| Compound | Symmetry | Theory | Remark | Result |
|---|---|---|---|---|
| AlFe₄Sc | F4̄3m, No. 216 | r2SCAN | - | log moment slope with log volume 1.28; hydrostatic bulk modulus 103 GPa |
| CrTi₃Sn₂P₆O₂₄ | R3, No. 146 | r2SCAN+U | - | log moment slope with log volume 0.00; hydrostatic bulk modulus 54.4 GPa |
| Pt₆MnMo | P4/mmm, No. 123 | r2SCAN | - | log moment slope with log volume 0.24; hydrostatic bulk modulus 250 GPa |
| Ag₃NiTi₈ | P4/mmm, No. 123 | r2SCAN | - | log moment slope with log volume 8.18; hydrostatic bulk modulus 126 GPa |
| Cr₄GaCuSe₈ | F4̄3m, No. 216 | r2SCAN | - | log moment slope with log volume 0.51; hydrostatic bulk modulus 78.9 GPa |
| CrTi2Te6 | C2/m | r2SCAN+rVV10 | - | log moment slope with log volume 0.30; hydrostatic bulk modulus 30.9 GPa |
| Mn2CoRu | Imm2 | r2SCAN | - | log moment slope with log volume 0.70; hydrostatic bulk modulus 155 GPa |
| Fe₃Sm₂Si₅ | P4/mnc, No. 128 | r2SCAN | 4f moments left out | log moment slope with log volume 6.11; hydrostatic bulk modulus 122 GPa |
| Fe₄ZrSc₂Ge₄ | Immm, No. 71 | r2SCAN | - | log moment slope with log volume 0.93; hydrostatic bulk modulus 123 GPa |
| AlPtLa₂ | Amm2, No. 38 | r2SCAN | - | log moment slope with log volume 2.95; hydrostatic bulk modulus 63.0 GPa |
| Al₈Cu₄Gd | I4/mmm, No. 139 | r2SCAN | - | log moment slope with log volume 0.02; hydrostatic bulk modulus 113 GPa |
| CrHoB₄ | Pbam, No. 55 | r2SCAN | 4f moments left out | log moment slope with log volume 2.15; hydrostatic bulk modulus 207 GPa |
| HfMn6GaGe5 | P6mm | r2SCAN | - | log moment slope with log volume 1.02; hydrostatic bulk modulus 143 GPa |
| PtCo₃ | Pmmn, No. 59 | r2SCAN | - | log moment slope with log volume 0.44; hydrostatic bulk modulus 230 GPa |
| FeCu₆GeS₈ | F4̄3m, No. 216 | r2SCAN | - | log moment slope with log volume 1.08; hydrostatic bulk modulus 84.8 GPa |
| Ti3Ni3Pt2 | Pmmm | r2SCAN | - | log moment slope with log volume 1.88; hydrostatic bulk modulus 202 GPa |
| Y12Fe2In3 | I4/mmm | r2SCAN | - | log moment slope with log volume 1.20; hydrostatic bulk modulus 49.8 GPa |
| Au₄TiSc₅ | P4/mmm, No. 123 | r2SCAN | - | log moment slope with log volume 1.06; hydrostatic bulk modulus 101 GPa |
| VNi9Sb2 | P4/mmm | r2SCAN | - | log moment slope with log volume 4.22; hydrostatic bulk modulus 196 GPa |
| Ga₃CuTi₄ | P4/mmm, No. 123 | r2SCAN | - | log moment slope with log volume 1.30; hydrostatic bulk modulus 128 GPa |
| Sn₂CrSe₄ | Pbam, No. 55 | r2SCAN | - | log moment slope with log volume 0.30 |
| MnPd7As2 | I4/mmm | r2SCAN | - | log moment slope with log volume 0.17; hydrostatic bulk modulus 154 GPa |
| Eu₂CaSbO₆ | P2₁/c, No. 14 | r2SCAN | - | log moment slope with log volume 0.02; hydrostatic bulk modulus 138 GPa |
| V₄TaSb₄ | I4/m, No. 87 | r2SCAN | - | log moment slope with log volume 3.26; hydrostatic bulk modulus 53.9 GPa |
| In₂Sr₆NF | Fm3̄m, No. 225 | r2SCAN+rVV10 | - | log moment slope with log volume 0.53; hydrostatic bulk modulus 36.0 GPa |
| Ce4As3 | I-43d | r2SCAN+rVV10 | - | log moment slope with log volume 0.75; hydrostatic bulk modulus 63.8 GPa |
| CoFeTi₂Sb₂ | R3m, No. 160 | r2SCAN | - | log moment slope with log volume 3.87; hydrostatic bulk modulus 128 GPa |
| trivanadium tetrasulfide (V₃S₄) | P6₃/m, No. 176 | r2SCAN | - | log moment slope with log volume 0.87; hydrostatic bulk modulus 57.2 GPa |
| ScZr2Au | P4mm | r2SCAN | - | log moment slope with log volume 0.53; hydrostatic bulk modulus 96.1 GPa |
| V₂BaSbO₈ | P3̄, No. 147 | r2SCAN+U | - | log moment slope with log volume 1.66; hydrostatic bulk modulus 27.8 GPa |
| Co2ZnGa | I4/mmm | r2SCAN | - | log moment slope with log volume 3.00; hydrostatic bulk modulus 142 GPa |
| Sn₅Y₈Sb | I4̄, No. 82 | r2SCAN | - | log moment slope with log volume 1.48; hydrostatic bulk modulus 64.2 GPa |